Computed values

Formula, Case, Theory, Remark, Through-thickness polarization induced by a 1 MV/cm field (polarity with the stronger response) [μC/cm2], "ESD (1 MV/cm, field normal to film, softer sense) [J/cm³]"
Hf-substituted perovskite SrTiO3 (1 Hf on Ti sites per 4 formula units), "single-domain (001) thin film, 0% in-plane biaxial strain, P1 structure, pseudocubic notation with a ≤ b, 0 K, strain held fixed", r2SCAN+rVV10 with PBEsol's Born charges and ε∞, "this method missed its lab check; for one orientation of the dopants; the cell is polar, so this may be a frozen ferroelectric's response; r2SCAN+rVV10 missed a lab check of how strain shifts anatase's soft mode; omits the quantum motion that keeps real SrTiO3 non-polar", 5.83, 3.23